ordered Mg0.4Cd0.4Zn0.2S (010) (Cm), 8.0 Å thick film by DFT (PBEsol) → electron affinity 3.8 eV
Ti2PtCu (P4/mmm), neutral C interstitial, 32-atom supercell by v2-sregTM → density of states within about 0.4 eV of the Fermi level 1.033 states/eV per atom
V3W2Al (P4/mmm), Si substituting for Al, on 1 of 4 sublattice sites by r2SCAN+D3(BJ)-ATM+SOC (remark: doubtful: the average over energy may be far from the value at the Fermi level itself, and can even change the other way) → density of states within about 0.4 eV of the Fermi level 0.739 states/eV per atom
2H-ScCuO2 (P63/mmc), Cr substituting for Sc, 25% Cr by SCAN → net spin moment of the cell 3 μB, largest spin moment on one atom 2.911 μB
manganese disulfide (MnS2), freestanding sheet by optB86b-vdW+U → largest spin moment on one atom 3.627 μB
Zr2Co2Zn (C2/m) by WC → density of states within about 0.4 eV of the Fermi level 0.905 states/eV per atom
MnCoAl12 (Amm2) by DFT (r2SCAN) → density of states within about 0.4 eV of the Fermi level 0.313 states/eV per atom
Ta3Nb2C5 (Immm), (010) surface, 8.9 Å film by MACE-MPA-0 (machine-learned potential) → surface energy 1.8 J/m²
CaMg5Sc4 (P4/mmm), La substituting for Sc (next to 8 Mg and 6 Sc), 1 in 16 by HSE12s → density of states within about 0.4 eV of the Fermi level 0.780 states/eV per atom
Pd2PtCu2 (Pm) by MS1 (remark: doubtful: it includes the strain energy of another functional's geometry) → energy of mixing from Pt3Cu2 and Pd3Cu2 in the R-3m structure -9.486 meV/atom
ordered CrAl0.5In0.5Se3 (Cm) by r2SCAN+rVV10 → hole mass (harmonic mean over directions) 0.581 m_e, largest spin moment on one atom 3.174 μB, energy of mixing from CrAlSe3 and CrInSe3 in the Cmc21 structure 10.12 meV/atom
Au3Cd5 (C2/c), Sn substituting for Cd (6-fold site), 1 in 20 by DFT (PBEsol) (remark: doubtful) → density of states within about 0.4 eV of the Fermi level 0.245 states/eV per atom
Au4Al (I4/m), (101) surface, 11.6 Å film by SCAN+rVV10 (remark: doubtful: it includes the strain energy of another functional's geometry) → surface energy 1.4 J/m²
Ca5Au2 (P-1), Sr substituting for Ca (3-fold site), 1 in 20 by WC (remark: doubtful: it includes the strain energy of another functional's geometry) → substitution energy 0.1 eV
LiTaO3 (Cmcm), (010) surface, 7.5 Å film by MACE-MPA-0+D3(BJ) (machine-learned potential) → surface energy 2.9 J/m²
Li2ReI6 (P-31m) by hybrid DFT (HSE06) (remark: not the ground state) → theoretical band gap 2.2 eV